{"formula": "SrZrCu2Zn2", "sg": "P-3m1", "case": "on the lattice of SrZrPt2Zn2", "xc": "DFT (PBEsol)", "theoretical energy gap [eV]": 0.0}
{"formula": "orthorhombic Mn3Sn2Al", "sg": "Cmmm", "xc": "PBEsol+SOC", "remark": "not the ground state", "N(E) within ~0.2 eV of E_F [states/eV per atom]": 0.741, "largest atomic spin magnetic moment [μB]": 3.213, "highest atom-resolved orbital moment m_L in absolute value [μB]": 0.032}
{"formula": "orthorhombic NbMo5PtAg", "sg": "Pmm2", "xc": "HSE12s+SOC", "theoretical energy gap [eV]": 0.0}
{"formula": "monoclinic Bi4Se4I3Cl", "sg": "Cm", "xc": "PBEsol+D3(BJ)", "remark": "doubtful: it includes the strain energy of another functional's geometry", "ΔE_f [eV/atom]": -0.6}
{"formula": "tetragonal YZr2N3", "sg": "I4/mmm", "case": "+0.5% biaxial strain parallel to (001)", "xc": "r2SCAN+SOC", "V/N [Å³ per atom]": 13}
{"formula": "SrRh2As2", "sg": "P3221", "case": "on the lattice of SrRh2P2", "xc": "DFT (r2SCAN)", "remark": "without LO-TO splitting", "highest phonon wavenumber at q = 0 (without LO–TO splitting) [cm⁻¹]": 386}
{"formula": "trigonal Ga2BSb3", "sg": "P3m1", "xc": "PET-OMAD-S (machine-learned potential)", "remark": "without LO-TO splitting", "highest phonon wavenumber at q = 0 (without LO–TO splitting) [cm⁻¹]": 540}
{"formula": "monoclinic K2NaGaI4", "sg": "P2/m", "xc": "r2SCAN+SOC", "V/N [Å³ per atom]": 40}
{"formula": "beta-platinum dioxide", "case": "under uniaxial strain of -3% in the [001] direction", "xc": "DFT (PBEsol)", "remark": "without LO-TO splitting", "highest phonon wavenumber at q = 0 (without LO–TO splitting) [cm⁻¹]": 705, "experiment": "unstrained PtO2 (α, P-3m1): highest zone-centre phonon 560 cm⁻¹ (Eg, highest of Raman-active modes only, Raman scattering)"}
{"formula": "Cd2HgZnSTe3", "sg": "Amm2", "xc": "PET-OMat-S (machine-learned potential)", "ΔE_f [eV/atom]": -0.4}
{"formula": "monoclinic SnSi7", "sg": "Cm", "case": "-0.8% biaxial strain parallel to (001)", "xc": "PET-OMat-S (machine-learned potential)", "strain energy E_s [meV atom⁻¹]": 1.448, "mean in-plane stress (negative in compression) [GPa]": -1.292}
{"formula": "HfTiRh6", "sg": "P4/mmm", "xc": "hybrid DFT (HSE06)", "theoretical energy gap [eV]": 0.0}
{"formula": "hexagonal zinc diphosphide (ZnP2)", "sg": "P63/mmc", "case": "with the lattice vectors of HgP2", "xc": "WC", "N(E) within ~0.2 eV of E_F [states/eV per atom]": 0.140}
{"formula": "Nb2V2CN3", "sg": "Pm", "xc": "DFT (r2SCAN)", "ΔE_f [eV/atom]": -1.0}
{"formula": "CsRbO2", "sg": "Imm2", "xc": "MS-PBEl", "direction-averaged hole mass m_h (harmonic mean) [m₀]": 2.508}
{"formula": "trigonal RbAg3Te2", "sg": "P-3m1", "case": "(0001) in-plane biaxial strain of +1.6%, no out-of-plane cell relaxation", "xc": "rMS-RPBEl", "strain energy E_s [meV atom⁻¹]": 1.186, "mean in-plane stress (negative in compression) [GPa]": 0.318}
{"formula": "tetragonal lithium aluminum selenide (LiAlSe2)", "sg": "P-4m2", "xc": "RPA@r2SCAN", "ΔE_f [eV/atom]": -1.1}
{"formula": "monoclinic MgZnHgO3", "sg": "P2/m", "case": "under uniaxial strain of +2% in the [001] direction", "xc": "DFT (PBEsol)", "remark": "without LO-TO splitting", "highest phonon wavenumber at q = 0 (without LO–TO splitting) [cm⁻¹]": 663}
{"formula": "In3Al3NP5", "sg": "P3m1", "case": "at 4.5 GPa", "xc": "DFT (PBEsol)", "lowest zone-center optical phonon frequency (negative if imaginary) [cm⁻¹]": 34.44}
{"formula": "triclinic Cs3LuBrCl5", "sg": "P1", "xc": "hybrid DFT (HSE06)", "lowest zone-center optical phonon frequency (negative if imaginary) [cm⁻¹]": 16.20}
{"formula": "trigonal HgCd3SeTe3", "sg": "P3m1", "xc": "hybrid DFT (HSE06)", "V/N [Å³ per atom]": 34}
{"formula": "tetragonal ZrVW2", "sg": "P4/mmm", "case": "with the lattice vectors of NbVW2", "xc": "hybrid DFT (HSE06)", "lowest zone-center optical phonon frequency (negative if imaginary) [cm⁻¹]": 79.63}
{"formula": "tetragonal Ba2MgCrO6", "sg": "I4/mmm", "case": "with the lattice vectors of Sr2MgCrO6", "xc": "M06-SX", "theoretical energy gap [eV]": 1.9}
{"formula": "orthorhombic Pd2CuAl", "sg": "Fmmm", "xc": "DFT (PBEsol)", "theoretical energy gap [eV]": 0.0}